Calculated properties

the reaction Si3H8* + Br* → SiH3SiH2SiH2* + HBr* on Si-terminated tetragonal WSi2(112) was studied in harmonic transition-state theory on r2SCAN+rVV10//rev-vdW-DF2 (remark: the same calculation in rev-vdW-DF2 missed its lab check on barriers), where its log10 of the forward rate constant in s⁻¹ (200 °C, per site at unit coverages) equals -1.6, its log10 of the forward rate constant in s⁻¹ (300 °C, per site at unit coverages) equals 0.8, its log10 of the forward rate constant in s⁻¹ (400 °C, per site at unit coverages) equals 2.5 and its log10 of the backward rate constant in s⁻¹ (300 °C, per site at unit coverages) equals 6.4.
Se-site-doped 2H-MoSe2 (P63/mmc) with an atomic ratio Br/(Se + Br) of 1.56% (5.0×10²⁰ cm⁻³) (bulk layered compound, periodic impurities in the neutral charge state, lattice vectors from r2SCAN+rVV10 before doping, SOC off) was studied in r2SCAN on r2SCAN+rVV10 geometries (remark: the same calculation in HSE06 missed its lab check), where its calculated change in the band gap (undoped host with as many electrons in jellium) equals -0.002 eV.
Within LC-ωPBE-D3(BJ)/SMD//B3LYP-D4, SiF3–CH3 + HF (aqueous Si–C cleavage, low-k organosilicate cluster model) (6 additional explicit H₂O, etchant at 1 mol L⁻¹, associative reaction path) (remark: this method missed its lab check; the change with temperature is unreliable) is found to have a log10 of the Eyring rate per bond in s⁻¹ (80 °C, 1 mol/L of etchant) of -11.0.
An inhibitor layer of butyl(dimethylamino)dimethylsilane (bound by SiMe2(nBu)(NMe2) + H* → SiC6H15* + C2H7N) on OH-terminated amorphous Al2O3 (7.2 OH nm⁻²) (0.9 molecules per nm² in a 1.11 nm² surface cell) was studied in r2SCAN+rVV10 (remark: one patch of a glass that a learned potential made; the slab has a lower form), where its highest occupied level of the slab (relative to vacuum) equals -6.28 eV and its lowest unoccupied level of the slab (relative to vacuum) equals -2.16 eV.
Within ωB97M-V with measured sublimation enthalpies, the reaction Ru(C2H5)Cp(CO)2(g) + (CH3)3CNH2(g) → Ru(s) + 5 C2H4(g) + HCN(g) + 2 CO(g) (remark: this method missed its lab check) is found to have a reaction enthalpy at 298 K of 5.04 eV.
Within DD-r2SCAN, As on Ga's site in beta-Ga2O3 (C2/m) (in its lowest form at each charge) (remark: its two charges lie on unlike sites or axes; not checked against measurements) is found to have a transition level above valence band (+2/0) of 4.03 eV, a pressure coefficient of the transition level's height above the valence band (+2/0) of 26 meV/GPa and a pressure coefficient of the transition level's depth below the conduction band (+2/0) of 19 meV/GPa.
An O atom (bonded to 2 In and 1 Zn; 3.53 Å from the defect) at interstitial H (charge +1; as a hydroxyl; nearest metals In at 2.6 Å, Zn at 2.7 Å, In at 2.7 Å, In at 2.7 Å and In at 2.8 Å) in amorphous mixed oxide of indium, gallium and zinc in the atomic proportions 2:1:2 was studied in r²SCAN (remark: such values missed their lab check; a learned potential made the glass), where its quadrupole coupling C_Q of ¹⁷O equals 4.91 MHz and its field-gradient asymmetry η equals 0.38.
Within HSE06 on r2SCAN geometries, an In atom (bonded to 6 O; 3.37 Å from the defect) at interstitial H (charge -1; as a hydroxyl; nearest metals Ga at 2.5 Å, Ga at 2.7 Å, In at 2.8 Å, In at 3.0 Å and Ga at 3.2 Å) in amorphous mixed oxide of indium, gallium and zinc in the atomic proportions 2:3:1 (remark: such values missed their lab check, which had only other elements; a learned potential made the glass; it may ionize in a larger cell; metals trap two of the electrons, and in HSE06 such forms are almost never as stable as charge +1) is found to have a quadrupole coupling C_Q of ¹¹⁵In of -242 MHz.